Calculated properties

At the EDIP (force field) level, 2H-silicon carbide (P6₃mc, #186) (+0.8% [11̄00] uniaxial strain) shows an elastic strain energy of 0.788 meV atom⁻¹ and a uniaxial tensile stress (negative in compression) of 3.046 GPa.

According to DFT-HSE06, cubic TiS2 (Fd-3m) (-1.5% biaxial strain in the (110) plane) has an elastic strain energy of 4.322 meV atom⁻¹ and an avg. in-plane stress (+ = tension) of -1.972 GPa.

According to DFT-PBEsol, Cd4ZnSeTe4 (I-4m2) (-2.25% biaxial strain in the (001) plane, other dimensions held) has an elastic strain energy of 10.15 meV atom⁻¹ and an avg. in-plane stress (+ = tension) of -2.403 GPa.

According to MACE-MPA-0+D3(BJ) (machine-learned potential), MgBeZnSe3 (P3m1) (+2.4% shear strain between [1-100] and [0001]) has an elastic strain energy of 0.655 meV atom⁻¹ and a shear stress component of 0.390 GPa.

According to r²SCAN+D4, MgCu₂In₂S₅ (Cm, #8) (+4.5% biaxial strain in (010), no Poisson relaxation) has an elastic strain energy of 39.64 meV atom⁻¹ and an avg. in-plane stress (+ = tension) of 5.963 GPa.

At the DFT-PBEsol level, In5P2As2Sb (Cm) (+0.8% uniaxial strain along [100]) shows an elastic strain energy of 0.479 meV atom⁻¹ and a uniaxial tensile stress (negative in compression) of 0.682 GPa.

At the r²SCAN-L level, CdZn₃Se₃Te (Pmm2, #25) (uniaxial strain ∥ [010]: +2.4%, transverse dimensions constant) shows an elastic strain energy of 3.928 meV atom⁻¹ and a uniaxial tensile stress (negative in compression) of 2.133 GPa.

At the DFT-PBEsol level, Ga₅AlP₄As₂ (P3m1, #156) (-2% [112̄0] uniaxial strain) shows an elastic strain energy of 3.245 meV atom⁻¹ and a uniaxial tensile stress (negative in compression) of -2.479 GPa.

According to r²SCAN+D3(BJ), Hf₃SSe₂Te₃ (P3m1, #156) (under biaxial strain of -3% in the (0001) plane) (remark: doubtful) has an elastic strain energy of 17.65 meV atom⁻¹.

At the MACE-MPA-0 (machine-learned potential) level, manganese hexafluorotitanate (MnTiF₆) (Fm3̄m, #225) (-2% [111] uniaxial strain) shows an elastic strain energy of 0.781 meV atom⁻¹ and a uniaxial tensile stress (negative in compression) of -0.767 GPa.

At the mBEEF level, Cd₃SnSe₄ (I4̄2m, #121) (uniaxial strain ∥ [100]: +2%, transverse dimensions constant) shows an elastic strain energy of 1.275 meV atom⁻¹ and a uniaxial tensile stress (negative in compression) of 1.022 GPa.

At the DFT-PBEsol level, BaAl2O4 (Ama2) (+1% biaxial strain in the (001) plane) shows an elastic strain energy of 1.654 meV atom⁻¹ and an avg. in-plane stress (+ = tension) of 1.787 GPa.

According to GAM, indium antimonide-I (+3.6% [110] uniaxial strain) has an elastic strain energy of 6.729 meV atom⁻¹ and a uniaxial tensile stress (negative in compression) of 1.582 GPa.

According to MACE-MPA-0 (machine-learned potential), La₄SnSe₃ (I4/mmm, #139) (+1.6% [100] uniaxial strain) has an elastic strain energy of 3.133 meV atom⁻¹ and a uniaxial tensile stress (negative in compression) of 2.024 GPa.

According to PET-OMat-S (machine-learned potential), Ti₄PtLi (P4/mmm, #123) (under biaxial strain of -1.6% in the (110) plane) has an elastic strain energy of 3.295 meV atom⁻¹ and an avg. in-plane stress (+ = tension) of -1.956 GPa.

According to PET-OMAD-S (machine-learned potential), BaPtInSn₂ (Imm2, #44) (under biaxial strain of -1.6% in the (001) plane) has an elastic strain energy of 3.017 meV atom⁻¹ and an avg. in-plane stress (+ = tension) of -1.153 GPa.